First-principles data

Q: What does r2SCAN+rVV10 give for monoclinic Ca2YAgHg2O6 (space group #11)?
A: The E_form is -2.12 eV per atom.

Task: estimate the r2SCAN result for tetragonal CsCu6O8 (space group #137).
Answer: E_form -0.71 eV per atom

Task: estimate the r2SCAN result for monoclinic NiHf7O16 (space group #15).
Answer: E_form -3.35 eV per atom

Task: estimate the HSE06 result for orthorhombic Cd2ZnSe3 (space group #44).
Answer: E_form -0.79 eV per atom